Computed values

formula & case & functional & remark & result \\
\hline
dissociation of CH₂CHCHC* into CHCHCHC* and H* on Si-terminated hexagonal MoSi₂(10-11) & - & harmonic transition-state theory on r2SCAN+rVV10//rev-vdW-DF2 & the same calculation in rev-vdW-DF2 missed its lab check on barriers; the barrier may be too low, as DFT didn't follow the whole path & log10 of the forward rate constant in s⁻¹ (200 °C) 4.1; log10 of the forward rate constant in s⁻¹ (300 °C) 5.7; log10 of the forward rate constant in s⁻¹ (400 °C) 6.7; log10 of the backward rate constant in s⁻¹ (300 °C, per site at unit coverages) 3.6 \\
SiH₃* → SiH₂* + H* on the Si-terminated CoSi₂(111) surface & - & harmonic transition-state theory on rev-vdW-DF2 & this method missed its lab check on barriers & log10 of the forward rate constant in s⁻¹ (200 °C) 9.8; log10 of the forward rate constant in s⁻¹ (300 °C) 10.3; log10 of the forward rate constant in s⁻¹ (400 °C) 10.6; log10 of the backward rate constant in s⁻¹ (300 °C, per site at unit coverages) 8.0 \\
surface reaction between IrF₆* and BH₂* giving IrF₅* and BH₂F* on iridium (211) & - & harmonic transition-state theory on r2SCAN+rVV10//rev-vdW-DF2 & the same calculation in rev-vdW-DF2 missed its lab check on barriers; DFT didn't follow the whole path; further bonds break past the saddle & log10 of the forward rate constant in s⁻¹ (200 °C, per site at unit coverages) 7.7; log10 of the forward rate constant in s⁻¹ (300 °C, per site at unit coverages) 8.6; log10 of the forward rate constant in s⁻¹ (400 °C, per site at unit coverages) 9.3 \\
surface reaction SiH₂Cl₂_ads → SiHCl₂_ads + H_ads on single-crystal Mo(321) & - & harmonic transition-state theory on optB88-vdW//rev-vdW-DF2 & the same calculation in rev-vdW-DF2 missed its lab check on barriers; it probably has a faster way to split; the saddle is mainly another motion than the bond's breaking; further bonds break past the saddle & log10 of the forward rate constant in s⁻¹ (200 °C) 12.3; log10 of the forward rate constant in s⁻¹ (300 °C) 12.4; log10 of the forward rate constant in s⁻¹ (400 °C) 12.5; log10 of the backward rate constant in s⁻¹ (300 °C, per site at unit coverages) -10.2; log10 of the reaction probability per collision from the gas (300 °C) 0.0 \\
reaction Ru(dmbd)* + O* → Ru* + CH3C(CH2)C(CH2)(CH3)O* on Ru(0001) & dmbd: 2,3-dimethylbutadiene & harmonic transition-state theory on rev-vdW-DF2 & this method missed its lab check on barriers; the saddle is only one stage's, and another may be higher; DFT didn't follow the whole path & log10 of the forward rate constant in s⁻¹ (200 °C, per site at unit coverages) -15.3; log10 of the forward rate constant in s⁻¹ (300 °C, per site at unit coverages) -10.6; log10 of the forward rate constant in s⁻¹ (400 °C, per site at unit coverages) -7.3; log10 of the backward rate constant in s⁻¹ (300 °C, per site at unit coverages) 0.9 \\
the reaction AlH3F* + TiF3* → TiHF3* + AlH2F* on Al-terminated γ-TiAl(110) & - & harmonic transition-state theory on optB88-vdW//rev-vdW-DF2 & the same calculation in rev-vdW-DF2 missed its lab check on barriers; a bond is so stretched that an adsorbate may be little more than its pieces; the barrier may be far too high, as the path may not begin at the reactant's lowest pose; the path may not begin at the reactant's pose & log10 of the forward rate constant in s⁻¹ (200 °C, per site at unit coverages) 5.6; log10 of the forward rate constant in s⁻¹ (300 °C, per site at unit coverages) 6.8; log10 of the forward rate constant in s⁻¹ (400 °C, per site at unit coverages) 7.6; log10 of the backward rate constant in s⁻¹ (300 °C, per site at unit coverages) 5.2 \\
surface reaction HN(CH₃)₂_ads → N(CH₃)₂_ads + H_ads on single-crystal Cu(111) & - & harmonic transition-state theory on rev-vdW-DF2 & this method missed its lab check on barriers & log10 of the forward rate constant in s⁻¹ (200 °C) -0.9; log10 of the forward rate constant in s⁻¹ (300 °C) 1.6; log10 of the forward rate constant in s⁻¹ (400 °C) 3.4; log10 of the backward rate constant in s⁻¹ (300 °C, per site at unit coverages) 7.0; log10 of the reaction probability per collision from the gas (300 °C) -8.1 \\
the reaction Ti(N(CH3)2)Cp(NH)* → Ti(HN(CH3)2)CpN* on N/Ti-terminated TiN(100) & - & harmonic transition-state theory on r2SCAN+rVV10//rev-vdW-DF2 & the same calculation in rev-vdW-DF2 missed its lab check on barriers; further bonds break past the saddle & log10 of the forward rate constant in s⁻¹ (200 °C) -11.8; log10 of the forward rate constant in s⁻¹ (300 °C) -7.4; log10 of the forward rate constant in s⁻¹ (400 °C) -4.3; log10 of the backward rate constant in s⁻¹ (300 °C) 7.2 \\